Computed values

With r²SCAN, we obtain for TiCoGa$_{4}$Si in No. 123 a bulk modulus B$_{0}$ of 124 GPa. With HSE06, we obtain for Mn5Sc2O8 in Cmmm (remark: the magnetic order is undecided) a maximum magnetic moment on an individual atom of 4.31 Bohr magnetons, a saturation magnetization of 0.34 T and an energy by which FM order is favored over the best competing order of -64 meV per magnetic atom. Calculations on Zn on Al's site in Al2Te2Se in C2221 with r2SCAN+rVV10, against HSE06's band edges yield an E$_{A}$ − E$_{V}$ for Zn of 0.55 eV and a trap depth of the deepest defect level, relative to the nearest band edge of 0.55 eV. Calculations on Cu8Cd15In8BPS31 in P1 with r2SCANh yield a cell volume per atom of 23 Å³ per atom. With r2SCAN+rVV10, we obtain for ZnBe3Te4 in I-42m a density of 5.27 g cm⁻³, a signed distance to the hull of all other phases (positive above) of 10 meV atom⁻¹ and an atomisation energy per atom of 3.39 eV per atom. With r²SCAN, we obtain for NaGdTiO4 in Pbcm a cell volume per atom of 13 Å³ per atom. Calculations on Mn$_{2}$FeB$_{2}$ in No. 127 with r²SCAN yield a cell volume per atom of 9 Å³ per atom. Calculations on Zn$_{9}$Se$_{8}$Cl$_{2}$ in No. 115 with r2SCAN+rVV10 yield a formation energy per atom of -0.9 eV per atom. Calculations on Sc$_{2}$Ni$_{2}$In (010) in No. 65 with RPBE (remark: on the Sc side of (010), next to Ni and Sc) yield a RPBE energy barrier for dissociative chemisorption of N$_{2}$(g) of 0.05 eV, an activation barrier E$_{a}$ for N$_{2}$(ads) dissociation calculated with the RPBE functional of 1.12 eV, a transition-state energy E$_{TS}$ for dissociative adsorption of N$_{2}$ with the RPBE functional of 0.05 eV and a RPBE dissociative adsorption energy of N$_{2}$ (adjacent fragments) of -1.58 eV. With r2SCAN, against HSE06's band edges, we obtain for a vanadium substitutional on germanium in Sr$_{4}$Ti$_{4}$Ge$_{5}$O$_{22}$ in No. 14 a donor level below the CBM of 0.92 eV and a depth of the deepest energy level introduced by vanadium of 0.92 eV. With r²SCAN, we obtain for Co$_{3}$Ni$_{4}$Ga$_{5}$ in No. 25 (remark: the magnetic order is undecided) a magnetization M of 0.4 μB/atom. Calculations on cadmium dichloride (CdCl$_{2}$) in No. 164 with r2SCAN+rVV10 yield a density of 4.11 g cm⁻³ and an atomisation energy per atom of 2.75 eV per atom. As measured, CdCl2 (R-3m) has a density of 4.047 g/cm³ (298 K, specific gravity) and a cohesive energy of 2.57 eV per atom (heats of formation). With r²SCAN, we obtain for GaZrF7 in P21 a cell volume per atom of 12 Å³ per atom. With the study of a defect in HSE06 (with r2SCAN+rVV10's lattice and size correction), we obtain for a chlorine substitutional on sulfur (Cl$_{S}$) in MgCdS$_{2}$ in No. 33 a Cl donor level below the conduction band minimum (HSE06) of 0.11 eV, an E$_{A}$ − E$_{VBM}$ of the defect (HSE06) of 3.26 eV and a HSE06 energy separation between the deepest defect level and the nearest band edge of 0.11 eV. Calculations on Ti$_{4}$Ge$_{3}$Si (100) in No. 11 with r²SCAN yield an electron work function of 4.0 eV. Calculations on Co$_{3}$IrSi$_{8}$ (111) in No. 221 (nonmagnetic calculation) with r²SCAN yield a surface energy per unit area of 1.5 J/m^2. With r²SCAN, we obtain for RbSc$_{3}$Ru$_{2}$Sn in No. 139 a bulk modulus B$_{0}$ of 43 GPa. With r²SCAN, we obtain for Ni$_{4}$Cu$_{7}$Zn in No. 173 a formation energy per atom of 0.0 eV per atom. Calculations on TaMoSi$_{2}$N$_{5}$ in No. 187 (compare: mixture) with BEEF-vdW yield a DFT formation energy E$_{form}$ (BEEF-vdW) of -0.850 eV per atom, a BEEF-vdW ensemble standard deviation of the formation energy of 0.162 eV per atom, a spread of ΔE = E − E(competing-phase mixture) of 5 meV atom⁻¹ and a fraction of ensemble samples in which its formation from the competing phases is energetically favourable of 0.00 %. Calculations on Ni8GaAl in R-3m with r²SCAN yield a maximum magnetic moment on an individual atom of 0.92 Bohr magnetons, a saturation magnetization of 0.37 T, a magnitude of the spin polarization at the Fermi level of 72 % and an energy by which FM order is favored over the best competing order of 13 meV per magnetic atom. With r²SCAN, we obtain for helium at an interstitial site (He$_{i}$) in Pd$_{5}$ZnAl$_{5}$ in No. 156 a net cell magnetic moment change ΔM for one added He atom of 0.00 Bohr magnetons. Calculations on the (110) surface of Lu3Mg2GaGe2O12 in I41/a with r²SCAN (remark: may be polar) yield a surface energy per unit area of 2.0 J/m^2. With r²SCAN, we obtain for Ti$_{2}$BiN in No. 63 a cell volume per atom of 18 Å³ per atom. Calculations on InGaAs$_{2}$ in No. 33 with r²SCAN yield a cell volume per atom of 25 Å³ per atom.